First-principles data

Calculations on the reaction Hf(OtBu)4 → Hf(OtBu)3* + OtBu* (Hf(OtBu)4 = tetrakis(tert-butoxo)hafnium) at a full inhibitor layer of acetic acid (bound by AcOH → C2H3O2* + ½ H2; 7.4 per nm²) on bare W(110) (1.48 nm² cell, gas at 10 Pa) with transition-state theory on optB88-vdW//r2SCAN+rVV10 (remark: not checked against measurements; a surface atom is drawn up, over an unknown barrier; from a constrained structure, not a true saddle; the inhibitors move aside, over an unknown barrier; with estimated vibrations) yield a log10(k/s⁻¹) from the adsorbed state at 250 °C of -67.1.
Calculations on B segregated to the Σ3 (112)[1-10] coherent twin STGB in body-centred cubic Mo (interstitial solute, areal density 8.22 nm⁻²) with PBEsol + Landauer transport (remark: the same calculation in r2SCAN missed its lab check on pure metals' clean boundaries; may not be converged) yield an added area-specific resistance vs. the undoped boundary of 0.275 fΩ m², a specific resistance (resistance × area) of 0.924 fΩ m², an electron reflection coefficient R (mean) of 53.4 % and a G/A (Landauer) of 0.5782 ×10¹⁵ S/m².
Calculations on the reaction SiH2Cl* → SiH2* + Cl* (decomposition of an adsorbed fragment; the group's Cl moves to a surface Ge atom that is bonded to its site, and its Si atom bonds to a surface Ge atom that is bonded to its site) at neighbouring atoms of two dimers in one row (Ge-SiH2Cl and Ge-Cl) on clean Ge(001)-(2×1) apart from the reaction site (surface cell area 2.56 nm²) with rev-vdW-DF2//r2SCAN+rVV10 (remark: r2SCAN+rVV10 missed its lab check on barriers) yield a ΔE‡ of 0.60 eV and a backward reaction barrier of 0.41 eV.
Calculations on the reaction CH3* + H* → CH4(g) (recombinative desorption) at two neighbouring top atoms (Si-CH3 and Ge-H) on Si(111) surface with all other surface sites capped by H (surface cell area 1.15 nm²) with RPBE//r2SCAN+rVV10 (remark: not checked against measurements; a state with two lone dangling bonds may have a lower, spin-polarized form) yield a reaction energy with products at infinite separation of 1.39 eV, a reaction energy, final state = products on the surface before desorption of 1.44 eV and a desorption energy of the gaseous product of -0.05 eV.
With r2SCAN+rVV10, we obtain for NH₃ on clean β-Ga₂O₃(010) (molecularly adsorbed at 0.73 per nm²) (remark: the surface is metastable, as it has a lower form) an electronic adsorption energy ΔE_ads, exothermic negative of -2.01 eV.
With rev-vdW-DF2//r2SCAN+rVV10, we obtain for the etch reaction ScF3(s) + 2 HBr(g) → ScFBr2(g) + 2 HF(g) of bulk solid phase of ScF₃ (Pm-3m) (remark: only r2SCAN+rVV10 has a lab check's verdict) an overall reaction energy per atom removed of 3.56 eV.
With PBEsol ΔSCF on r2SCAN+rVV10 geometries, we obtain for an F atom (in F6Mo; bonded to Mo; one of 3 alike) of reacted MoF6 (turned into F6MoO (with O from the slab, on In and Zn)) on a-InGaZnO₄ with OH coverage of 6.9 nm⁻² (surface coverage 0.86 nm⁻²) (remark: not checked against measurements; one small patch, and a learned potential made the glass; the surface is metastable, as it has a lower form; other products may be lower; less sure, as electrons probably drifted into a level that the hole pulls down) an E_B(F 1s) − E_B(F 1s, F bonded to Mo in MoF₆ gas) of -3.28 eV.
Calculations on gallium-doped P6₃mc ZnO with 2.08% substitution on the zinc sublattice (8.8×10²⁰ dopant atoms/cm³) (neutral dopants in a periodic supercell, undoped r2SCAN lattice parameters, without SOC) with HSE06 on r2SCAN geometries (remark: this method missed its lab check) yield an ε_F − ε_v of 3.419 eV, a doping-induced increase in optical bandgap of 1.029 eV, an electron effective mass from the plasma frequency of 0.411 m₀ and a bare plasma energy of 1.72 eV.
With ωB97M-V with measured sublimation enthalpies and rev-vdW-DF2's formation energy of the solid, we obtain for the reaction Ti(N(CH3)2)2Cl2(g) + 13 AlH(CH3)2(g) → Al3Ti(s) + 2 Al(N(CH3)2)(CH3)2(g) + 6 Al(CH3)3(g) + 2 Al(CH3)2Cl(g) + 13/2 H2(g) (remark: this method missed its lab check) a reaction enthalpy ΔH at T = 298 K of -7.46 eV.
Calculations on perovskite SrTiO3 with 3 Ca for Sr in 8 formula units (one quasi-random cell, stress-free, space group Pm, pseudocubic axes a ≤ b ≤ c, single domain at 0 K and fixed strain) with r2SCAN+rVV10 with PBEsol's Born charges and ε∞ (remark: this method missed its lab check; the perovskite cell's tilts and polarity may come from its cation order; a very soft mode makes the permittivity uncertain along one axis; the cell is polar, so this may be a frozen ferroelectric's response; omits the quantum motion that keeps real SrTiO3 non-polar) yield a smallest eigenvalue of the static dielectric tensor of 99.1, an intermediate principal static dielectric constant of 202 and a maximum static dielectric eigenvalue ε_max of 485.
With r2SCAN, we obtain for the O_As-Hᵢ associate in aluminum arsenide (charge 0, Cs symmetry, local vibrational mode: the 3rd highest of 10 found about its light atoms, a bend or wag of H across its bonds to Al and Al) (remark: further local modes may be missing) a proportion of the vibrational mode's kinetic energy localised on the hydrogen of the defect of 0.86, a proportion of the vibrational mode's kinetic energy localised on the oxygen of the defect of 0.09 and an angle between ⟨110⟩ and the displacement of the defect H atom of 0 deg.
With ωB97X-D3(BJ), we obtain for the gas-phase silylation reaction AlH(CH₃)₂ + SiH₂Cl₂ → Al(SiHCl₂)(CH₃)₂ + H₂ a S(products) − S(reactants) at 298 K and 1 bar of -22.7 J/(mol K) and a ΔZPVE from reactants to products of -10.3 kJ/mol.
With transition-state theory on optB88-vdW//r2SCAN+rVV10, we obtain for the reaction Mo(cht)(CO)3 → C10H7MoO3* + H* (by C-H scission, on the surface's metal atoms; Mo(cht)(CO)3 = tricarbonyl(cycloheptatriene)molybdenum) at a full inhibitor layer of butylphosphonic acid (bound by BuPO3H2 → PC4H10O3* + ½ H2; 5.6 per nm²) on clean (100) surface of TiN (A = 1.78 nm², P = 10 Pa) (remark: not checked against measurements; a surface atom is drawn up, over an unknown barrier; from a constrained structure, not a true saddle; its electronic state is in doubt; with estimated vibrations) a log10(k/s⁻¹) from the adsorbed state at 250 °C of -83.1.
With BEEF-vdW + harmonic transition-state theory on rescaled rev-vdW-DF2 geometries and vibrations, we obtain for inward transport of hydrogen atoms at the (111)-oriented palladium surface (1.7 H/nm², most stable subsurface site at depth ≤ 2.15 Å → most stable site at depth 2.15–4.3 Å, no tunneling correction) a log₁₀ rate constant (s⁻¹) at 200 °C of 9.8, a log₁₀ rate constant (s⁻¹) at 300 °C of 10.4 and a log₁₀ rate constant (s⁻¹) at 400 °C of 10.8.
Calculations on gaseous CH3C(CH2)CCH (partial pressure 10 Pa in 100 Pa of N₂) with unimolecular rate theory on r2SCAN-D4//PBE0-D3(BJ) (remark: the same calculation in ωB97M-V missed its lab check on main-group rates; faster routes may be missing) yield a log10 of the upper limit to the total single-step unimolecular decomposition rate in s⁻¹ at 100 °C of -27.1, a log10 of the upper limit to the total single-step unimolecular decomposition rate in s⁻¹ at 200 °C of -17.3, a log10 of the upper limit to the total single-step unimolecular decomposition rate in s⁻¹ at 300 °C of -11.0, a log10 of the upper limit to the total single-step unimolecular decomposition rate in s⁻¹ at 400 °C of -6.6 and a lower bound on the temperature at which the total one-step unimolecular decomposition rate reaches 0.01 s⁻¹ of 555 °C.
Calculations on La_Al in the TiN(001)/a-Al₂O₃/TiN(001) stack with 5.2 excess O per nm² (3.6 Å from the electrode's outer plane at interface 1, in the amorphous Al2O3, at a site bonded to 1 N + 5 O, 8.6×10¹³ per cm²) with r2SCAN (remark: one site in one model; the defect moves or rebonds away from this site) yield a number of electrons transferred from the defect to the electrode (Bader) of -0.15, a minimum bond length at the La atom (La–O bond) of 2.3 Å and an atoms-in-molecules (AIM) net charge on the lanthanum atom of 2.22 e.
Calculations on the electron-induced dipolar dissociation of gaseous CCl₂Br₂ into Br⁻ and CCl₂Br⁺ with B2GP-PLYP-D3(BJ)//ωB97X-D3(BJ) (remark: not checked against measurements) yield an E_th (thermochemical, 0 K) of 6.88 eV.
Calculations on WF6 adsorbed on amorphous SiO2 with 4.1 OH per nm² (1.45 nm² cell) with transition-state theory on optB88-vdW//r2SCAN+rVV10 (remark: not checked against measurements; one patch of a glass that a learned potential made; the slab has a lower form) yield an Arrhenius E_des for intact molecular desorption at 250 °C of 0.54 eV, a lg(k_des/s⁻¹), molecular desorption, T = 150 °C of 9.2, a lg(k_des/s⁻¹), molecular desorption, T = 250 °C of 10.4, a lg(k_des/s⁻¹), molecular desorption, T = 350 °C of 11.3 and a lg(k_des/s⁻¹), molecular desorption, T = 450 °C of 11.8.
Calculations on the reaction SiH2Cl* → SiHCl* + H* (decomposition of an adsorbed fragment; the group's H moves to a surface Si atom that is three or more bonds from its site, and its Si atom bonds to a surface Si atom that is two bonds from its site) at the two atoms of one dimer (Si-SiH2Cl and Si-Cl) on otherwise bare Si(001)-(2×1) with one C atom immediately beneath the site (surface cell area 2.36 nm²) with r2SCAN+rVV10 (remark: this method missed its lab check on barriers) yield a ΔE‡ of 0.99 eV.
With HISS, we obtain for F on O's site in amorphous In-Ga-Zn oxide (In:Ga:Zn = 2:1:1) (Fermi level at the conduction band minimum, against ½F2 and ½O2) (remark: a learned potential made the glass; not checked against measurements; some sites trap no further electrons) a standard deviation of the formation energy over sites, charge state +1 of 0.44 eV.
Calculations on the reaction Ti(N(CH3)2)2* → Ti(N(CH3)2)* + N(CH3)2* on Si/Ti-terminated C54-TiSi2(131) (axes a < b < c) with RPBE//rev-vdW-DF2 yield a barrier height from the adsorbed reactant to the transition state of 1.66 eV.
With ωB97M(2)//PBE0-D3(BJ), we obtain for the gas-phase reaction Co(acac)(CO)2 → Co(acac)(CO) + CO (acac: acetylacetonato) (remark: this method missed its lab check; a ground state's spin is unsure) a BDE at 298 K of 106.4 kJ/mol.
With ωB97M-V/SMD//B3LYP-D4 with 12 explicit outer waters, we obtain for [Cd(C₃H₄N₂)(H₂O)₅]2+ (solvent: water) (octahedral, singlet, ligand bound by 1 ring N, protonated at ring N; ligand, in any protonation state: imidazole) a Σq_IAO(outer H2O) of 0.52 e.
Calculations on Ir(CH₂CHCH₂)(CO)(ads) → Ir(CH₂CHCH₂)(ads) + CO(ads) on IrSi(011) with Si termination, axes b < a < c with r2SCAN+rVV10//rev-vdW-DF2 (remark: this method puts whole depositions too far uphill) yield a Δ_rE for separately adsorbed species of 0.27 eV.
Calculations on Cl_O in amorphous Ga-Zn oxide (Ga:Zn = 1:5) (O site originally coordinated by four Zn atoms at 1.90, 1.95, 1.99 and 2.06 Å) with DD-PBE0 (remark: a learned potential made the glass; not checked against measurements; one site in one model) yield a reaction energy E_r for occupying the vacant O site from ½Cl₂ (charge state going from 0 to +1, electron chemical potential at the CBM, negative if downhill) of -1.57 eV and a reaction energy E_r for occupying the vacant O site from ½Cl₂ (charge state going from +2 to +1, electron chemical potential at the CBM, negative if downhill) of -3.10 eV.
Calculations on gaseous W(CO)2(NH3) (name: amminedicarbonyltungsten) with ωB97M-V//ωB97X-D3(BJ) yield a W 6s character of the excess-electron orbital in the relaxed anion of 42 %, a C 2s character of the excess-electron orbital in the relaxed anion of 7 %, a C 2p character of the excess-electron orbital in the relaxed anion of 5 %, a W 5d character of the excess-electron orbital in the relaxed anion of 4 %, a portion of the geometry-optimised anion's extra-electron orbital falling outside the shells occupied in the free atoms of 37 % and an rms radius of the added electron's orbital at the anion equilibrium geometry of 2.6 Å.
Calculations on the dissociation of adsorbed CH₂C to adsorbed CH₂ and C on the Si termination of PtSi(011) (cell with b < a < c) with harmonic transition-state theory on optB88-vdW//rev-vdW-DF2 (remark: the same calculation in rev-vdW-DF2 missed its lab check on barriers) yield a log10 of the backward rate constant in site⁻¹ s⁻¹ at 300 °C and unit coverages of 3.8.
With HSE06 + Boltzmann transport with a constant mean free path, we obtain for SrPtSn (Pnma) (r2SCAN structure, axes b < a < c) (remark: not checked against measurements) a transverse orbital magnetoresistance Δρ/ρ at Bλ = 100 T nm (averaged over three axes) of 2.1 %, a transverse orbital magnetoresistance Δρ/ρ at Bλ = 1000 T nm (averaged over three axes) of 49 %, an orbital Δρ_∥/ρ_0 averaged over three axes at Bℓ = 100 T·nm of 0.90 % and an orbital Δρ_∥/ρ_0 averaged over three axes at Bℓ = 1000 T·nm of 18 %.
With HSE06, we obtain for Pb on Mg's site in MgO (Fm-3m) (neutral) a Pb self-force constant (same in all directions) of 16.2 eV/Å².
Calculations on TeCl⁻ formation by electron attachment to gas-phase TeHCl with loss of a neutral hydrogen atom with r2SCAN-D4//ωB97X-D3(BJ) (remark: not checked against measurements) yield an E_th (thermochemical, 0 K) of 0.28 eV.
With scalar-relativistic r2SCAN, we obtain for an isolated neutral C–F atom pair (lowest electronic state found, unrestricted calculation) a N↑ − N↓ at 0.05 Å separation of 3, a N↑ − N↓ at 0.07 Å separation of 1, a N↑ − N↓ at 0.1 Å separation of 1, a N↑ − N↓ at 0.125 Å separation of 1, a N↑ − N↓ at 0.15 Å separation of 3 and a N↑ − N↓ at 0.2 Å separation of 3.
Calculations on Mg substituting for Si at the (110) twin boundary in MnP-type NiSi (1.47 solute atoms per nm²) with PBEsol + Landauer transport (remark: the same calculation in r2SCAN missed its lab check on pure metals' clean boundaries; may not be converged) yield an added area-specific resistance vs. the undoped boundary of 0.090 fΩ m², a specific resistance (resistance × area) of 1.24 fΩ m², an electron reflection coefficient R (mean) of 43.3 % and a G/A (Landauer) of 0.3499 ×10¹⁵ S/m².